Computed values

| Formula | Space group | System | Functional | Remark | Result |
|---|---|---|---|---|---|
| alpha-quartz SiO2 | P3221 | B on O's site | HSE | this charge state isn't settled | nearest-neighbor B-O distance (charge state +3) 1.46 Å; B displacement from the ideal lattice site, charge state +3 3.27 Å; nearest-neighbor B-O distance (charge state +1) 1.35 Å; B displacement from the ideal lattice site, charge state +1 0.67 Å; nearest-neighbor B-Si distance (charge state 0) 1.93 Å; B displacement from the ideal lattice site, charge state 0 0.33 Å |
| ZnInGaO4 (indium gallium zinc oxide) | R3m, no. 160 | B_{i} defect | HSE | this charge state isn't settled | nearest-neighbor B-O distance (charge state +3) 1.37 Å |
| tetragonal barium titanate | - | B_{O} defect, Wyckoff 1b site, 2-fold coordinated by Ti, mean neighbour distance 2.05 Å | HSE | the perfect host is probably unstable at 0 K; this charge state isn't settled | nearest-neighbor B-O distance (charge state +5) 1.37 Å; B displacement from the ideal lattice site, charge state +5 2.45 Å |
| Cu2O (cuprous oxide) | Pn-3m, no. 224 | B_{O} defect | r²SCAN | - | nearest-neighbor B-O distance (charge state +1) 1.31 Å; B displacement from the ideal lattice site, charge state +1 0.75 Å; nearest-neighbor B-O distance (charge state 0) 1.31 Å; B displacement from the ideal lattice site, charge state 0 0.63 Å; nearest-neighbor B-O distance (charge state -1) 1.32 Å; B displacement from the ideal lattice site, charge state -1 0.66 Å |
| LiNbO3-type lithium tantalate | - | B_{Ta} defect | r²SCAN | this charge state isn't settled | nearest-neighbor B-O distance (charge state +4) 1.38 Å; B displacement from the ideal lattice site, charge state +4 1.41 Å; nearest-neighbor B-O distance (charge state +3) 1.38 Å; B displacement from the ideal lattice site, charge state +3 1.40 Å; nearest-neighbor B-O distance (charge state -2) 1.40 Å; B displacement from the ideal lattice site, charge state -2 1.05 Å |
| hexagonal germanium dioxide | - | B_{i} defect | HSE | - | nearest-neighbor B-O distance (charge state +3) 1.34 Å; nearest-neighbor B-O distance (charge state +1) 1.34 Å; nearest-neighbor B-O distance (charge state -1) 1.32 Å |
| monoclinic HfO2 | P21/c | interstitial B | r²SCAN | - | nearest-neighbor B-O distance (charge state -1) 1.41 Å |
| monoclinic ZrO2 | P21/c | B on Zr's site | DD-RSH-CAM | this charge state isn't settled | nearest-neighbor B-O distance (charge state +3) 1.35 Å; B displacement from the ideal lattice site, charge state +3 1.43 Å; nearest-neighbor B-O distance (charge state 0) 1.36 Å; B displacement from the ideal lattice site, charge state 0 1.33 Å; nearest-neighbor B-O distance (charge state -1) 1.36 Å; B displacement from the ideal lattice site, charge state -1 1.32 Å |